{"compound": "Pb₃C₂Ge", "space_group": "P3m1, #156", "method": "r²SCAN", "density of states within about 0.4 eV of the Fermi energy [states/eV per atom]": 0.219}
{"compound": "ThOs₂Si₂", "space_group": "I4/mmm, #139", "system": "gold on the osmium site, 1 in 10", "method": "GGA-PBEsol", "density of states within about 0.4 eV of the Fermi energy [states/eV per atom]": 0.449}
{"compound": "BaSrBi3Sb3", "space_group": "P-4m2", "method": "GGA-PBE", "density of states within about 0.4 eV of the Fermi energy [states/eV per atom]": 0.585}
{"compound": "PtPdSi", "space_group": "I-4m2", "system": "neutral Pd-on-Si antisite, 24-atom cell", "method": "GGA-PBEsol", "density of states within about 0.4 eV of the Fermi energy [states/eV per atom]": 0.383}
{"compound": "MoN", "space_group": "P6₃/mmc, #194", "system": "neutral vacancy on the molybdenum sublattice (site 2 of 2), 32-atom cell", "method": "GGA-PBEsol", "remark": "doubtful: the average over energy may be far from the value at the Fermi level itself, and can even change the other way", "density of states within about 0.4 eV of the Fermi energy [states/eV per atom]": 0.394}
{"compound": "Ge7Si", "space_group": "R3", "system": "B substituting for Si, 1 in 4", "method": "GFN1-xTB (tight binding)", "density of states within about 0.4 eV of the Fermi energy [states/eV per atom]": 0.184}
{"compound": "HfTi4N5", "space_group": "I4/m", "system": "neutral Ti vacancy, 30-atom cell", "method": "GGA-PBE", "density of states within about 0.4 eV of the Fermi energy [states/eV per atom]": 0.353}
{"compound": "TiV₂MoO₈", "space_group": "P1̄, #2", "method": "RPBE", "density of states within about 0.4 eV of the Fermi energy [states/eV per atom]": 0.501, "spin polarization around the Fermi energy [%]": 58.95, "highest spin moment of any atom [μ_B]": 1.302}